Calculated properties

Q: What does the study of adsorption in HSE06+D4 (starting from r²SCAN's structures) give for the (310) facet of orthorhombic Bi2SiO5 in Cmc21, No. 36?
A: The adsorption energy E_ads of CO calculated using HSE06 with the D4 dispersion correction is -0.26 eV.

Task: estimate the HSE06 hybrid DFT result for cesium lanthanum magnesium telluride (CsLaMgTe3) in Cmcm, No. 63.
Answer: mean atomic volume 41.5 Å^3/atom

Task: estimate the r2SCAN meta-GGA result for cerium iron germanide (CeFeGe2) in P-1, No. 2.
Answer: density ρ 7.27 g/cm³, formation energy with respect to competing phases 34 meV atom⁻¹, E_coh per atom 4.61 eV per atom and DOS at the Fermi level 0.53 per eV per atom

Q: What does r2SCAN meta-GGA give for magnesium beryllium fluoride (MgBe2F6) in C2/c, No. 15?
A: The mean atomic volume is 12.4 Å^3/atom.

Q: What does r²SCAN+rVV10 give for hafnium molybdenum cobalt silicide (HfMoCo2Si2) in Pmn21, No. 31?
A: The formation energy is -0.64 eV per atom.

Q: What does r2SCAN meta-GGA give for uranium zirconium carbide (UZr2C3) in C2/m, No. 12?
A: The resistivity scaling figure of merit ρ_0 × λ is 18.5 10⁻¹⁶ Ω m², the best-axis ρλ product is 16.6 10⁻¹⁶ Ω m², the ρλ along the worst axis is 19.7 10⁻¹⁶ Ω m² and the transport spin polarisation P_t (negative for minority spin) is 0.00 %.

Task: estimate the HSE06 hybrid DFT result for a neutral O vacancy in AcGaO3 in R-3c.
Answer: total magnetic moment change ΔM upon vacancy formation 0.00 Bohr magnetons

Task: estimate the r2SCAN meta-GGA result for the (111) surface of HfTiO4 in P2/c.
Answer: γ_surf 1.37 J/m^2

Task: estimate the r2SCAN meta-GGA result for LiAlN in P-3m1.
Answer: density ρ 2.58 g/cm³, formation energy with respect to competing phases 203 meV atom⁻¹ and E_coh per atom 4.20 eV per atom

Task: estimate the r2SCAN meta-GGA result for the (1-10) surface of MnGa3Nb12O35F in P1.
Answer: γ_surf 0.71 J/m^2

Task: estimate the r²SCAN+rVV10 result for Na6Mg(SO4)4 in P1, No. 1.
Answer: computed E_g (direct) 6.08 eV

Task: estimate the r²SCAN+U result for palladium molybdenum oxide (PdMoO4) in C2/c, No. 15.
Answer: mean atomic volume 16.2 Å^3/atom